Calculated properties

rhenium sulfide selenide (P-6m2, #187); LDA (VWN); density of states within about 0.4 eV of the Fermi level: 0.719 states/eV per atom
δ3-molybdenum mononitride, +2% biaxial strain in the (0001) plane; PBE+rVV10L (remark: doubtful: the average over energy may be far from the value at the Fermi level itself, and can even change the other way); density of states within about 0.4 eV of the Fermi level: 0.395 states/eV per atom